Calculated properties

r²SCAN run on orthorhombic Al₅PAs₄ (Imm2, no. 44) (remark: doubtful) finished: electron effective mass m* = 0.33 m_e
GGA-PBEsol run on monoclinic ScInGaN₃ (Cm, no. 8) finished: electron effective mass m* = 0.26 m_e
GGA-PBE run on monoclinic CaMg₂AsN (C2/m, no. 12) finished: electron effective mass m* = 0.17 m_e
GGA-PBE run on tetragonal Na₃SbS₄ (remark: doubtful: the result may have an error that comes from the set-up or the analysis) finished: electron effective mass m* = 0.55 m_e
r²SCAN+rVV10 run on rhombohedral GeSb₂Se₄ (R3m, no. 160) (remark: doubtful) finished: electron effective mass m* = 0.17 m_e
GGA-PBEsol run on orthorhombic CsRbTl₂BrCl₅ (Imm2, no. 44) finished: electron effective mass m* = 0.25 m_e
LDA run on SnPtS2Se2 (P2/m), sheet, 2 layers finished: electron effective mass m* = 1.28 m_e
GGA-PBE run on Zn3Ga2GeO8 (Cm) finished: electron effective mass m* = 0.19 m_e